First-principles data

Task: estimate the DFT (LDA) result for t-phase Hf₀.₅Zr₀.₅O₂ (P42/nmc) with 3.12% Be (cation-site basis) and 1.56% compensating O vacancies (O-site basis) (clamped to the polar phase's (001) plane at 0% biaxial strain, in its own lowest orientation, one quasi-random Zr16Hf15BeO63 cell) (remark: the same calculation in r2SCAN+rVV10 missed its lab check; the tetragonal cell is distorted, and is tetragonal only on average).
Answer: energy above the polar Pca2_1 film 12.0 meV per formula unit